cubic nickel oxide (Ni₇O₈) in No. 225 | r2SCAN+U | K0: 191 GPa
orthorhombic neodymium aluminum oxide (Nd₂AlO₃) in No. 71 | PBEsol | calculated density: 7.36 g/cm³ | energy relative to the most stable decomposition products: 249 meV atom⁻¹ | D(EF): 0.29 per eV per atom